Calculated properties

Mn2SeTe (Pmmn), +3% biaxial strain in the (001) plane by r²SCAN (remark: not the ground state) → magnetic moment 2.50 μB per atom
Ti<sub>6</sub>Co<sub>5</sub>Ir (No. 71), +2% uniaxial strain along [010], other dimensions held by GGA-PBEsol → density of states within about 0.4 eV of the Fermi level 1.072 states/eV per atom, spin polarisation near the Fermi level 17.74 %, largest spin moment on one atom 1.007 μB, energy relative to the unstrained cell 4.297 meV/atom, uniaxial stress, positive in tension 5.113 GPa
Au3NbTe4 (Ima2) by revTPSS (remark: doubtful: it includes the strain energy of another functional's geometry) → formation energy -0.01 eV per atom
In<sub>5</sub>GaP<sub>3</sub>Sb<sub>3</sub> (No. 156), +1.2% uniaxial strain along [0001] by SG4 → energy relative to the unstrained cell 1.135 meV/atom, uniaxial stress, positive in tension 1.056 GPa
TiNiZn<sub>4</sub>Cd<sub>2</sub> (No. 123) by WC → density of states within about 0.2 eV of the Fermi level 0.406 states/eV per atom
V<sub>3</sub>W<sub>2</sub> (No. 12) by HSE → density of states within about 0.2 eV of the Fermi level 0.692 states/eV per atom
GaAl<sub>2</sub>B<sub>2</sub>Sb<sub>5</sub> (No. 160) by DFT-LDA → calculated band gap 0.00 eV
V<sub>6</sub>CSe<sub>2</sub> (No. 12) by r²SCAN → volume 13.1 Å³ per atom
Cs<sub>5</sub>AuO<sub>2</sub>Se (No. 123) by GGA-PBEsol → volume 36.3 Å³ per atom
Ir<sub>4</sub>HgGa<sub>3</sub> (No. 123), on the lattice of Ir4ZnGa3 by r²SCAN → reflectance at 589 nm 49.15 %, refractive index at 589 nm 3.389, extinction coefficient at 589 nm 2.719, refractive index at 193 nm 2.456, extinction coefficient at 193 nm 1.505
ordered AlAs<sub>0.2</sub>Sb<sub>0.8</sub> (No. 82) by HSE → calculated smallest direct gap 2.240 eV
Fe<sub>4</sub>Ir (No. 87) by PET-OMat-S (machine-learned potential) → elastic constant C44 117.4 GPa, Poisson's ratio (Hill average) 0.244, longitudinal speed of sound in a polycrystal 4.817 km/s, transverse speed of sound in a polycrystal 2.801 km/s, elastic Debye temperature 400.2 K